r2SCAN+rVV10 predicts that Cu2PuBr6 [P21/c] has a m_h* along b of 7.0 mₑ, an effective mass of holes in the c direction of 12 mₑ and a hole effective mass perpendicular to the bc plane of 19 mₑ.

r2SCAN+rVV10 predicts that La4AsP2N [Cmcm, #63] has an a-axis hole mass m_h,a of 0.21 mₑ, a m_h* along b of 1.0 mₑ and an effective mass of holes in the c direction of 1.2 mₑ.